DFT results

Compound & Symmetry & Case & Theory & Remark & Total spin moment m_s of the cell [μ_B] & Largest atomic spin magnetic moment [μ_B] \\
\hline
cinnabar cadmium telluride & P3121 & Nb_{Cd}, substituted fraction x = 1/12 & rVV10 & doubtful: the moment doesn't fit the electron count, so bands are partly filled on this k-mesh & 1.556 & 1.065 \\
zincblende magnesium selenide & - & Mo_{Mg}, substituted fraction x = 1/27 & mTASK & - & 4.007 & 3.329 \\
cubic Cu6SnWSe8 & F-43m & Mn_{Cu}, substituted fraction x = 1/24 & r2SCAN+rVV10 & - & 4 & 3.987 \\
orthorhombic RbCu2Br3 & Cmcm & S_{Br} (4-fold site), substituted fraction x = 1/12 & DFT (PBEsol) & - & 0.998 & 0.137 \\
orthorhombic Cs3AgF4 & Immm & neutral V_{Cs} (6-fold site), 32-atom supercell & HLE17 & doubtful & 0.281 & 0.162 \\
rhombohedral Ba2LaTaO6 & R-3 & Sn_{La}, substituted fraction x = 1/4 & r2SCAN meta-GGA & doubtful & 0.407 & 0.110 \\
Ca2PbBr6 & - & neutral V_{Br} (next to 1 Ca and 2 Pb) in a sheet, 27-atom supercell & DFT-LDA & - & 1 & 0.359 \\
Sc2BiSbTe6 & - & P_{Te} (site 1 of 6) in a sheet, substituted fraction x = 1/12 & DFT-LDA & doubtful: the moment doesn't fit the electron count, so bands are partly filled on this k-mesh & 0.778 & 0.167 \\